| formula | space group | case | measured | method | remark | IP [eV] |
|---|---|---|---|---|---|---|
| orthorhombic CuK$_2$NbSe$_4$(100) slab | Fddd | film thickness 5.7 Å | - | HSE06 | - | 4.5 |
| monoclinic AlInN$_3$Sc(010) slab | C2/c | film thickness 9.3 Å | - | HSE06 | - | 5.2 |
| orthorhombic CdHg$_2$S$_3$(010) slab | Imm2 | film thickness 12.4 Å | - | HISS | - | 6.7 |
| orthorhombic GaInSSe(100) slab | Pmn2$_1$ | film thickness 9.7 Å | - | HLE16 | - | 6.8 |
| tetragonal Cd$_2$SeTe(110) slab | I-42d | film thickness 4.4 Å | - | PBEsol | - | 5.6 |
| half-Heusler AsCdNa(110) slab | - | film thickness 9.2 Å | - | LDA | - | 3.6 |
| orthorhombic HfSe$_4$Ti(110) slab | Imma | film thickness 10.3 Å | - | vdW-DF-cx | - | 5.5 |
| hexagonal trimagnesium dinitride(10-10) slab | P6$_3$/mmc | film thickness 6.0 Å | - | vdW-DF-cx | - | 3.5 |
| monoclinic ClCuSe$_2$ | P2$_1$/c | 2D slab, 5L | - | r²SCAN+D3(BJ)-ATM | - | 5.7 |
| delafossite copper aluminum dioxide(11-20) slab | R-3m | film thickness 5.7 Å | - | r²SCAN | - | 4.7 |
| CaPb2O2Cl2 | - | neutral Cl vacancy in a sheet, 35-atom cell | - | LDA | doubtful | 3.9 |
| orthorhombic cadmium(II) telluride(100) slab | Pmmn | film thickness 11.5 Å | CdTe (F-43m): ionisation energy 5.8 eV | HSE06 | - | 5.9 |
| HfSSe$_9$Sn$_4$ | - | 2D slab | - | r²SCAN | doubtful | 6.2 |
| hexagonal AgAs$_2$AuCa$_2$(11-20) slab | P-6m2 | film thickness 8.8 Å | - | MS0 | - | 4.1 |
| tetragonal Al$_2$AsBi(110) slab | I-42d | film thickness 10.6 Å | - | r²SCAN | - | 5.0 |
| tetragonal Ga$_5$P$_4$Sb(100) slab | I-4 | film thickness 17.6 Å | - | PBEsol | - | 4.8 |
| hexagonal AsLi$_6$Sb(11-20) slab | P-6m2 | film thickness 9.0 Å | - | mBEEF | - | 4.3 |
| monoclinic As$_3$Ga$_2$In(100) slab | C2 | film thickness 12.3 Å | - | HSE06 | - | 5.2 |
| Se$_6$Ti$_2$Zr | - | neutral Se vacancy (V$_\text{Se}$) (next to 1 Ti and 2 Zr) in a sheet, 27 atoms per supercell | - | HSE06 | - | 5.0 |
| tetragonal CdSeTe$_2$Zn$_2$(100) slab | I-4m2 | film thickness 8.6 Å | - | HSE06 | - | 5.7 |
| monoclinic Br$_2$O$_2$Pb$_4$S | C2/m | 2D slab, 2L | - | vdW-DF-cx | - | 5.5 |
| monoclinic SSb$_4$Te$_5$ | C2/m | 2D slab, 2L | - | HSE06+D3 | - | 5.0 |
| monoclinic AgO$_2$Pd(100) slab | C2/m | film thickness 17.2 Å | - | PBEsol | - | 4.4 |
| In2Ga2BAs5 | I-4m2 | (100) surface, 7.9 Å film | - | LDA | - | 4.7 |